Computed values

* triclinic MnTi3Sb2(PO4)6 (P1, triclinic): r2SCAN+U local magnetic moment on Mn 4.12 μ_B